With MACE-MPA-0 (machine-learned potential), we obtain for YMnFeGe2 (space group I-4m2) an atomic volume of 16.6 Å³/atom. With r2SCAN, we obtain for the neutral point defect Y_Pt in YPt2Ni3 (space group P6/mmm) (36 atoms per supercell) an average DOS within approximately ±0.4 eV of the Fermi level of 0.761 states/eV per atom, a spin polarization ratio near the Fermi energy of -39.85 % and a maximum spin magnetic moment on a single atom of 0.555 Bohr magnetons. Calculations on ordered ZnS0.4Se0.2Te0.4 (space group Cm) with HSE06 yield a calculated largest eigenvalue gap in the neighborhood of the Fermi level of 1.947 eV and a calculated E_gap (HOMO-LUMO) of 1.947 eV. Calculations on Hf2CN4 (space group P-3m1) with PBEsol yield an atomic volume of 12.1 Å³/atom. With HSE06, we obtain for the point defect N_C in MgTi2C (space group R-3m) (1 out of 7) an average DOS within approximately ±0.4 eV of the Fermi level of 0.400 states/eV per atom. With r2SCAN, we obtain for the point defect Pb_Ag (site 1 of 2) in Ag2TlAlS4 (space group I-4) (1 out of 8) a unit-cell parameter a of 5.880 Å, a c lattice constant of 11.21 Å, an average distance from the impurity site to the 4 nearest atoms of 2.819 Å and a change in average atomic volume of 3.748 %. Calculations on a (010) slab of TlGaO2 (space group Ima2) (d_slab = 4.0 Å) with HISS yield a calculated VBM–CBM gap of 3.64 eV. Calculations on the neutral point defect V_Ti in Ti2NbTa2C5 (space group R-3m) (40 atoms per supercell) with r2SCAN yield an average DOS within approximately ±0.4 eV of the Fermi level of 0.263 states/eV per atom.